Task: estimate the r2SCAN+U result for Rb(UO2)2(C2O4)2(OH)·2H2O (P21/m, no. 11).
Answer: H–O nearest-neighbor distance 0.96 angstrom, C–O nearest-neighbor distance 1.25 angstrom, U–O nearest-neighbor distance 1.77 angstrom and Rb–O nearest-neighbor distance 2.92 angstrom

Q: What does r2SCAN meta-GGA give for Pb2NbO2(SeO3)2Br (P21, no. 4)?
A: The Se–O nearest-neighbor distance is 1.67 angstrom, the Nb–O nearest-neighbor distance is 1.77 angstrom, the Pb–O nearest-neighbor distance is 2.47 angstrom and the Pb–Br nearest-neighbor distance is 3.04 angstrom.

Q: What does r2SCAN meta-GGA give for ScSbO3 (R3m, no. 160)?
A: The Sb–O nearest-neighbor distance is 2.00 angstrom and the Sc–O nearest-neighbor distance is 2.03 angstrom.

Q: What does r2SCAN meta-GGA give for Ti3VCo4 (P4/mmm, no. 123)?
A: The V–Co nearest-neighbor distance is 2.54 angstrom and the Ti–Co nearest-neighbor distance is 2.56 angstrom.

Q: What does r2SCAN+rVV10 give for Ag2ZrTe3 (C2/m)?
A: The Ag–Te nearest-neighbor distance is 2.75 angstrom and the Zr–Te nearest-neighbor distance is 2.80 angstrom.

Task: estimate the r2SCAN+rVV10 result for Cs3PdCl6 (P21/c).
Answer: Pd–Cl nearest-neighbor distance 2.34 angstrom and Cs–Cl nearest-neighbor distance 3.22 angstrom

Q: What does r2SCAN meta-GGA give for WMnFeAl (F-43m, no. 216)?
A: The Mn–Al nearest-neighbor distance is 2.52 angstrom, the W–Fe nearest-neighbor distance is 2.52 angstrom and the W–Mn nearest-neighbor distance is 2.52 angstrom.

Task: estimate the r2SCAN meta-GGA result for BaZn3 (P63/mmc, no. 194).
Answer: dNN(Zn–Zn) 2.62 angstrom and Ba–Zn nearest-neighbor distance 3.50 angstrom